Simulation summary

gas-phase electron-impact dissociative ionization e + CFCl → CF⁺ + Cl + 2e by CCSD(T)//ωB97X-D3(BJ) => minimum energy thermochemically required for the reaction at 0 K 12.44 eV
bare (110)-oriented molybdenum surface, O atom (in C5H13O2Si; bonded to C and Si, and to 2 Mo of the surface) of reacted Si(nPr)(OMe)3 (split into C5H13O2Si (on Mo) and CH3O (on Mo)), coverage 0.65 per nm² by RPBE ΔSCF on r2SCAN+rVV10 geometries (remark: not checked against measurements; other products may be lower) => core-level O 1s binding-energy shift (relative to O bonded to C and Si in gaseous Si(nPr)(OMe)3, after adding the adsorbate-free surface's work function) -0.41 eV
β-silicon nitride, Ta on the Si site, charge +1, no free-carrier scattering, averaged over directions by PBEsol (partly with r2SCAN force constants) + T-matrix and Boltzmann transport (remark: the same calculation in r2SCAN missed its lab check on dopants that give free carriers; the defect's scattering is probably a little low; this method makes the pure crystal's conductivity far too high) => kL (300 K, defect conc. 1e17 cm⁻³) 162 W m-1 K-1, κph (T = 300 K, n_def = 1 × 10¹⁸ cm⁻³) 153 W m-1 K-1, phonon contribution to the thermal conductivity at 300 K with 1 × 10¹⁹ defects per cm³ 114 W m-1 K-1, phonon thermal conductivity at 300 K and a defect density of 1 × 10²⁰ cm⁻³ 50.7 W m-1 K-1
underdense amorphous InGaZnO4 of density 4.75 g/cm³, O atom (neighbours Zn at 1.86 Å (which has 4 O), In at 2.11 Å (5 O), In at 2.17 Å (3 O); 2.92 Å from the defect) at an O vacancy holding one H (charge -1; as H on metal; the missing O was bonded to 2 In, 1 Ga and 1 Zn; nearest metals Zn at 2.1 Å, Ga at 2.2 Å, In at 2.6 Å, Ga at 3.2 Å and In at 3.2 Å) by LAK on r2SCAN geometries (remark: such values missed their lab check; a learned potential made the glass; it may ionize in a larger cell; metals trap two of the electrons, and in HSE06 such forms are almost never as stable as charge +1; includes a lasting rearrangement of the glass) => oxygen-17 quadrupolar coupling C_Q 4.07 MHz, EFG asymmetry parameter η 0.02
gas-phase dissociative ionization e⁻ + dmae → CH2NMe2⁺ + HCHO + 2 e⁻, parent molecule: 2-dimethylaminoethoxyl radical by CCSD(T)//ωB97X-D3(BJ) (remark: not checked against measurements) => minimum energy thermochemically required for the reaction at 0 K 5.58 eV
cobalt at the coincidence-lattice interface of rhodium (111) with the titanium-terminated (111) face of TiN, substituting on the most open Rh site, one solute atom per 1.00 nm², matched at 16:13 surface cells, rotated by 13.9°, TiN strained by -0.4% and -0.4% by r2SCAN (remark: not checked against measurements; an idealized interface, with no sites tried inside the TiN) => solute segregation energy, referenced to a substitutional site in bulk Rh (negative values favour segregation) 0.28 eV
a-InZnO (In:Zn = 1:3), O atom (neighbours In at 2.05 Å (which has 4 O), Zn at 2.12 Å (4 O), Zn at 2.14 Å (5 O), Zn at 2.19 Å (5 O); 2.74 Å from the defect) at an O vacancy (charge 0; the missing O was bonded to 1 In and 3 Zn; nearest metals In at 1.7 Å, Zn at 1.8 Å, Zn at 1.9 Å, Zn at 2.3 Å and Zn at 3.4 Å), 1 eV broadening, energy scale calibrated to ZnO's measured peak by r2SCAN with half a core hole (remark: such values missed their lab check; a learned potential made the glass) => O K-edge absorption onset at a cross section of 0.25 Mb 530.61 eV, O K-edge XAS centroid (528–548 eV) 537.94 eV, O K-edge XANES peak energy (peak 1 of 2) 534.9 eV, absorption peak position E_peak at the O K edge (peak 2 of 2) 536.6 eV
non-crystalline In–Ga–Zn oxide with [In]:[Ga]:[Zn] = 2:1:2, O atom (bonded to 2 Ga and 1 Zn at 1.79 to 1.98 Å), defect-free, quenched sample 3 by HSE06 on r2SCAN geometries (remark: such values missed their lab check; a learned potential made the glass) => oxygen-17 quadrupolar coupling C_Q 2.84 MHz
wurtzite Al0.67Sc0.33N with Ca on 2.08% of the cation sites and O on 2.08% of the anion sites, stress-free, one quasi-random Al31Sc16CaN47O cell, single domain by r2SCAN (remark: the same calculation in r2SCAN+rVV10 missed its lab check) => piezoelectric strain constant d33 24.4 pm/V, piezoelectric strain constant d31 -8.7 pm/V, piezoelectric strain constant d15 -2.4 pm/V, d33,f (clamped film, along c) 12.95 pm/V
Ge4La3Pd4 (space group Immm, No. 71), r2SCAN structure, axes a < b < c by r2SCAN with spin–orbit coupling => vF (Fermi-surface average) 4.15 ×10⁵ m/s
clean (001) surface of silicon with 2×1 periodicity, reaction SiH2Cl2(g) → SiHCl2* + H* (dissociative adsorption; SiHCl2 goes to the Si atom and H to the Ga atom) at the two atoms of one dimer (bare Si and bare Ga), 2.36 nm² cell by transition-state theory on rev-vdW-DF2//r2SCAN+rVV10 (remark: r2SCAN+rVV10 missed its lab check on barriers) => log10 of the rate in s⁻¹ per unoccupied site for gas-phase reactant at 1 Torr crossing the barrier at 400 °C -0.8, log10 of the rate in s⁻¹ per unoccupied site for gas-phase reactant at 1 Torr crossing the barrier at 600 °C -0.3, log10 of the rate in s⁻¹ per unoccupied site for gas-phase reactant at 1 Torr crossing the barrier at 800 °C 0.1, log10 of the rate in s⁻¹ per unoccupied site for gas-phase reactant at 1 Torr crossing the barrier at 1000 °C 0.4, log k (base 10, s⁻¹) referenced to the adsorbed state, T = 400 °C 6.9, log k (base 10, s⁻¹) referenced to the adsorbed state, T = 600 °C 8.0
the reaction Ru(cymene)(chd)(g) + 32 N2O(g) → Ru(s) + 16 CO2(g) + 11 H2(g) + 32 N2(g), chd: 1,3-cyclohexadiene, cymene: p-cymene by optB88-vdW//rev-vdW-DF2 (remark: this method missed its lab check, putting depositions too far uphill) => electronic contribution to the reaction energy -73.79 eV, reaction free energy ΔG(T = 200 °C, pi = 1 bar for each gas) -94.65 eV, reaction free energy ΔG(T = 300 °C, pi = 1 bar for each gas) -98.28 eV, reaction free energy ΔG(T = 400 °C, pi = 1 bar for each gas) -102.00 eV
Si–F bond breaking by NH3-assisted water attack on the Si(OSiH3)3–F cluster model of fluorinated SiO2 in aqueous media, 3 further explicit waters, etchant at 1 mol/L, associative path by r2SCAN-D4/SMD//B3LYP-D4 (remark: this method missed its lab check; the change with temperature is unreliable) => log10(k_Eyring/s⁻¹) per bond at 80 °C with 1 mol/L etchant 4.4
non-crystalline In–Ga–Zn oxide with [In]:[Ga]:[Zn] = 1:1:2, O atom (bonded to 2 Ga and 1 Zn; 2.60 Å from the defect) at an O vacancy holding one H (charge +1; as H on metal; the missing O was bonded to 2 Ga and 1 Zn; nearest metals Ga at 1.8 Å, Ga at 2.1 Å, Ga at 3.2 Å, Zn at 3.4 Å and Zn at 3.4 Å) by r2SCAN (remark: not checked against measurements; a learned potential made the glass; includes a lasting rearrangement of the glass; without the cell's charged background, about 0.2 eV higher per unit of positive charge; with the core hole its sign may differ) => initial-state chemical shift of the O 1s binding energy from its mean in the defect-free film 0.32 eV, defect-induced initial-state shift in the O 1s binding energy of the same atom 0.01 eV
amorphous In-Ga-Zn oxide (In:Ga:Zn = 1:1:4), In atom (bonded to 6 O; 3.50 Å from the defect) at an O vacancy (charge +2; the missing O was bonded to 1 In, 1 Ga and 1 Zn; nearest metals In at 2.3 Å, Zn at 2.5 Å, Ga at 2.7 Å, In at 3.4 Å and In at 3.5 Å) by HSE06 on r2SCAN geometries (remark: such values missed their lab check, which had only other elements; a learned potential made the glass) => QCC C_Q for In-115 112 MHz
titanium disilicide (TiSi2) (space group Cmcm, No. 63), vacancy-mediated Si self-diffusion jump, 2.51 Å jump with fractional vector 0.5, 0, 0.5, from the 4c Si site whose nearest neighbor is Si at 2.51 Å to an equivalent one by PBEsol (remark: not checked against measurements) => activation barrier for the jump 0.51 eV